## dried amorphous SiO2, with strained, exposed Si and 1.4 free OH per nm², C atom (bonded to 3 H and O) of intact adsorbed SiMe3(OMe), coverage 0.69 per nm²
r2SCAN+rVV10 results
remark: one small patch, and a learned potential made the glass; the surface is metastable, as it has a lower form
shortest C–H bond: 1.08 Å
d_max(C–H): 1.09 Å
C-O bond distance: 1.47 Å
vertical distance above the highest heavy atom of the adsorbate-free surface: 0.7 Å